Simulation summary

H_i near the a-Al2O3/a-SiO2 interface, z = 4.3 Å into a-SiO2 (z = 0 at interface 2), nearest bonded atoms 1 O at q = +1 and 1 Si at q = -1
functional: r²SCAN
remark: one site in one model; a metastable level in HSE06; its rebonding leaves an atom further out short of a bond; the H stays a proton, with its electrons on the stack's own atoms; its depth differs with its charge; the same calculation in HSE06 missed its lab check
transition level above valence band of amorphous Al2O3 (+1/0): 3.76 eV

interstitial C atom close to the interface between Al2O3 and 4H-SiC(0001), 1.1 Å inside the a-Al2O3 layer, measured from interface 1 with the Si-face (0001) of 4H-SiC, charge +2: bonded to 1 Al + 2 O, charge -2: bonded to 3 Al + 1 O
functional: HSE06
remark: one site in one model; includes a wider rearrangement of the stack; this method missed its lab check
transition level above valence band of amorphous Al2O3 (+1/0): 3.29 eV
transition level below conduction band of amorphous Al2O3 (+1/0): 2.15 eV

V_In defect in the vicinity of the interface between Al2O3 and the As-terminated (001) surface of In0.5Ga0.5As, 5.4 Å into In0.5Ga0.5As from interface 2, lower As-terminated (001) In0.5Ga0.5As against Al2O3, site bonded to 4 As
functional: HSE06
remark: one site in one model; the defect moves or rebonds away from this site; this method missed its lab check
transition level above valence band of amorphous Al2O3 (+1/-1): 3.87 eV
transition level below conduction band of amorphous Al2O3 (+1/-1): 1.57 eV

V_As defect in the vicinity of the interface between Al2O3 and the In-terminated (001) surface of InAs, 8.2 Å into the InAs from interface 2, the lower cation-terminated (001) face of InAs against Al2O3, at a site bonded to 4 In
functional: HSE06
remark: one site in one model; one charge is only metastable; this method missed its lab check
transition level above valence band of amorphous Al2O3 (+1/-1): 2.43 eV
transition level below conduction band of amorphous Al2O3 (+1/-1): 3.01 eV
transition level above valence band of InAs (0/-1): 0.53 eV
transition level below conduction band of InAs (0/-1): -0.28 eV
transition level above valence band of amorphous Al2O3 (0/-1): 2.32 eV
transition level below conduction band of amorphous Al2O3 (0/-1): 3.11 eV

V_As near the Al2O3/As-terminated GaAs(001) interface, 6.5 Å into the GaAs from interface 1, the upper As-terminated (001) face of GaAs against Al2O3, at a site bonded to 4 Ga
functional: HSE06
remark: one site in one model; one charge is only metastable; this method missed its lab check
transition level above valence band of amorphous Al2O3 (+2/+1): 3.57 eV
transition level below conduction band of amorphous Al2O3 (+2/+1): 1.87 eV